First-principles data

rev-vdW-DF2 predicts that the cleavage of AlHI* into AlH* and I* on the Al/Cu-terminated (101) surface of θ-phase CuAl2 has a stretched Al-I bond length in the TS geometry (bond breaking) of 2.89 Å, a ν_imag of the transition state (magnitude, slab frozen) of 20 1/cm, a net charge on the adsorbate at the saddle point (Bader partitioning) of -0.45 e and an E_ZPE(TS) − E_ZPE(IS) of 0.00 eV.